When Mg3Zn5O8 in Pm (Pm order with 46% unlike pairs) is calculated with DFT (LDA), the heat of formation is -2.20 eV per atom.